Calculated properties

TiNaTeSe in R3m, at 8 GPa; r2SCAN+rVV10; calculated band gap 0.00 eV